DFT results

## amorphous InGaZnO4, O atom (neighbours Ga at 1.95 Å (which has 5 O), In at 2.04 Å (6 O), In at 2.13 Å (6 O)), undefected host, quenched structure no. 8, broadening width 1 eV, energies corrected to reproduce the experimental peak in ZnO
r2SCAN with half a core hole results
remark: such values missed their lab check; a learned potential made the glass
onset energy of the oxygen K-edge NEXAFS spectrum at the 0.25 Mb level: 531.65 eV
centroid energy of the O K-edge absorption spectrum between 528 and 548 eV: 538.81 eV
O K-edge XAS peak position (1st of 2 peaks): 534.0 eV
position of the 2nd of 2 oxygen K-edge absorption peaks: 538.2 eV